First-principles data

We ran r2SCAN meta-GGA on Sc₄InGa₃ (Pmm2) and found that its dNN(Ga–Ga) is 2.56 Å, its dNN(In–Ga) is 2.68 Å and its dNN(Sc–Ga) is 2.82 Å.

We ran r²SCAN+rVV10 on TlHgAuTe₂ (P2/c) and found that its dNN(Au–Te) is 2.62 Å, its dNN(Hg–Te) is 2.87 Å and its dNN(Tl–Au) is 3.06 Å.

We ran r2SCAN meta-GGA on Ca2CuScO3Se (P4/nmm) and found that its dNN(Sc–O) is 1.97 Å, its dNN(Ca–O) is 2.18 Å and its dNN(Cu–Se) is 2.50 Å.

We ran r2SCAN meta-GGA on La2Ni4GeSb3 (P-4m2) and found that its dNN(Ni–Ge) is 2.49 Å, its dNN(Ni–Sb) is 2.49 Å and its dNN(La–Ni) is 3.33 Å.

When Rb2CaZn2O4 (C2/m) is calculated with r2SCAN meta-GGA, the dNN(Zn–O) is 1.90 Å, the dNN(Ca–O) is 2.35 Å and the dNN(Rb–O) is 2.99 Å.

When Rb₄La₃UTe₈ (R-3m) is calculated with r²SCAN+rVV10, the dNN(U–Te) is 3.21 Å, the dNN(La–Te) is 3.24 Å and the dNN(Rb–Te) is 3.64 Å.

We ran r2SCAN meta-GGA on Fe₈Co₂Si (C2/m) and found that its dNN(Fe–Co) is 2.43 Å, its dNN(Fe–Fe) is 2.44 Å and its dNN(Fe–Si) is 2.46 Å.

When SBT (SrBi₂Ta₂O₉) (Cmc2₁) is calculated with r²SCAN+rVV10, the dNN(Ta–O) is 1.90 Å, the dNN(Bi–O) is 2.05 Å and the dNN(Sr–O) is 2.51 Å.

When LuPb₂ (I4/mmm) is calculated with r2SCAN meta-GGA, the dNN(Lu–Pb) is 3.28 Å.

We ran r²SCAN+rVV10 on RbTlSe5 (Cm) and found that its dNN(Se–Se) is 2.36 Å, its dNN(Tl–Se) is 3.26 Å and its dNN(Rb–Se) is 3.41 Å.

We ran r2SCAN meta-GGA on La₈IrGe₂ (C2/m) and found that its dNN(La–Ir) is 2.85 Å and its dNN(La–Ge) is 3.13 Å.

We ran r2SCAN meta-GGA on La₂Pt₉Al (Cmmm) and found that its dNN(Pt–Al) is 2.62 Å, its dNN(Pt–Pt) is 2.67 Å and its dNN(La–Pt) is 3.09 Å.

We ran r2SCAN meta-GGA on VCoPd₆ (P4/mmm) and found that its dNN(Pd–Pd) is 2.71 Å, its dNN(V–Pd) is 2.71 Å and its dNN(Co–Pd) is 2.73 Å.

We ran r2SCAN meta-GGA on TiFe6Ge6 (P6/mmm) and found that its dNN(Fe–Ge) is 2.48 Å and its dNN(Ti–Ge) is 2.67 Å.

When YSc₂Mg (P4/mmm) is calculated with r2SCAN meta-GGA, the dNN(Sc–Mg) is 3.16 Å and the dNN(Y–Sc) is 3.40 Å.

We ran r2SCAN meta-GGA on Th₃PuO₈ (R-3m) and found that its dNN(Pu–O) is 2.35 Å and its dNN(Th–O) is 2.40 Å.

When HfAg₄ (I4/m) is calculated with r2SCAN meta-GGA, the dNN(Ag–Ag) is 2.86 Å and the dNN(Hf–Ag) is 2.90 Å.

We ran r2SCAN meta-GGA on Gd₂Pd₂Cd (P4/mbm) and found that its dNN(Pd–Pd) is 2.79 Å, its dNN(Gd–Pd) is 2.87 Å and its dNN(Pd–Cd) is 3.02 Å.

We ran r2SCAN meta-GGA on MgMnIr₂ (P4/mmm) and found that its dNN(Mg–Ir) is 2.64 Å and its dNN(Mn–Ir) is 2.64 Å.

We ran r²SCAN+rVV10 on C₂₆H₂₆Cu₂N₈O₈ (P-1) and found that its dNN(C–H) is 1.08 Å, its dNN(C–O) is 1.24 Å, its dNN(C–N) is 1.33 Å, its dNN(C–C) is 1.36 Å and its dNN(Cu–N) is 1.95 Å.

When LaRh₃Sn₂ (P6mm) is calculated with r2SCAN meta-GGA, the dNN(Rh–Sn) is 2.66 Å and the dNN(La–Rh) is 3.03 Å.

We ran r²SCAN+rVV10 on Rb₂PbInCl₅ (Cmc2₁) and found that its dNN(In–Cl) is 2.77 Å, its dNN(Pb–Cl) is 2.84 Å and its dNN(Rb–Cl) is 3.32 Å.

When Ni₂Pd₆Pt (C2/m) is calculated with r2SCAN meta-GGA, the dNN(Ni–Ni) is 2.60 Å, the dNN(Ni–Pd) is 2.60 Å and the dNN(Pd–Pt) is 2.74 Å.

When MnPtGe (P-6m2) is calculated with r2SCAN meta-GGA, the dNN(Pt–Ge) is 2.47 Å and the dNN(Mn–Pt) is 2.87 Å.

When Zr₃Cu₄ (I4/mmm) is calculated with r2SCAN meta-GGA, the dNN(Cu–Cu) is 2.63 Å and the dNN(Zr–Cu) is 2.72 Å.

We ran r2SCAN meta-GGA on Ni₄PdAlAs (P4/mmm) and found that its dNN(Ni–As) is 2.31 Å and its dNN(Pd–Al) is 2.60 Å.

When SrScMg₂ (P4/mmm) is calculated with r2SCAN meta-GGA, the dNN(Sc–Mg) is 3.15 Å and the dNN(Sr–Mg) is 3.61 Å.

When La₈As₃TeSe₄ (R-3m) is calculated with r²SCAN+rVV10, the dNN(La–Se) is 2.99 Å, the dNN(La–As) is 3.04 Å and the dNN(La–Te) is 3.18 Å.

We ran r²SCAN+rVV10 on CsGeTaSe₅ (P-1) and found that its dNN(Ge–Se) is 2.33 Å, its dNN(Ta–Se) is 2.45 Å and its dNN(Cs–Se) is 3.62 Å.

We ran r²SCAN+rVV10 on K₂NdYS₄ (P2/m) and found that its dNN(Y–S) is 2.77 Å, its dNN(Nd–S) is 2.84 Å and its dNN(K–S) is 3.15 Å.

We ran r2SCAN meta-GGA on SrEuCu₂S₂F₂ (P4mm) and found that its dNN(Cu–S) is 2.40 Å, its dNN(Sr–F) is 2.45 Å and its dNN(Eu–F) is 2.47 Å.

We ran r2SCAN meta-GGA on SrIrO4 (Cmc21) and found that its dNN(Ir–O) is 1.83 Å and its dNN(Sr–O) is 2.51 Å.